DFT results

Formula, Functional, Calculated bandgap [eV]
O3-NiO₂, rVV10, 0.79